Calculated properties

Q: What does HSE give for FeGa₂Se₄ in #82 (remark: doubtful)?
A: The calculated bandgap energy is 1.78 eV.

Q: What does MACE-MPA-0 (machine-learned potential) give for Sr₂PdPtAs₂ in #7?
A: The average volume per atom is 23.9 Å^3/atom.